Calculated properties

## YRhGe₃ (space group Pmn2₁)
r²SCAN results
Y 4d PDOS per atom integrated over occupied states: 2.1
DOS-weighted average of E − E_F over occupied Y 4d states: -2.81 eV
Rh 4d PDOS per atom integrated over occupied states: 8.4
DOS-weighted average of E − E_F over occupied Rh 4d states: -3.03 eV
Ge 4s PDOS per atom integrated over occupied states: 1.4
DOS-weighted average of E − E_F over occupied Ge 4s states: -8.53 eV

## Sc₃Ga₂Al (space group P4/mmm)
r²SCAN results
ρλ product along the least favorable axis: 20.7 ×10⁻¹⁶ Ω m²

## La3Ga2 (space group P4/mbm)
r²SCAN results
density of states at the Fermi level: 0.93 per eV per atom

## TiNb₂B₂ (space group P4/mbm)
r²SCAN results
formation energy per atom: -0.72 eV/atom

## C8H18N2O4 (space group P-1)
r²SCAN+rVV10 results
formation energy per atom: -0.44 eV/atom

## La₃Mg₂Al (space group P3̄m1)
r²SCAN results
ρλ product along the least favorable axis: 20.2 ×10⁻¹⁶ Ω m²

## C₂₂H₁₇As (space group P2₁)
r²SCAN+rVV10 results
energy above the hull (EAH): 193 meV/atom
cohesive energy E_c: 5.25 eV/atom
ρ_calc: 1.52 g/cc

## Co3Al (space group Cmcm)
r²SCAN results
ρλ product along the least favorable axis: 10.2 ×10⁻¹⁶ Ω m²
spin polarization of the current: 76 %

## Y₄MgGe₄ (space group Pnma)
r²SCAN results
magnesium electric field gradient (V_zz): -0.97 ×10²¹ V/m²
electric field gradient asymmetry η at the magnesium nucleus: 0.96
magnitude of the Mg quadrupole coupling constant: 4.65 MHz
frequency of the uppermost Mg NQR line: 1.24 MHz

## BiCuF₆ (space group C2/m)
r²SCAN+rVV10 results
hole effective mass m_h* at 5° to the [101̄] axis: 0.64 mₑ
hole effective mass m_h* at 13° to the [101] axis: 6.7 mₑ
hole effective mass along [010]: 34 mₑ

## Ba₆PdPt (space group P3̄1c)
r²SCAN results
μ_0M_s: 0.018 T
P(E_F): -10 %

## Ca2Au5Si2 (space group P4/mmm)
r²SCAN results
reflectance at a wavelength of 450 nm: 59 %
reflectance at a wavelength of 550 nm: 60 %
reflectance at a wavelength of 633 nm: 60 %
reflectance at a wavelength of 650 nm: 60 %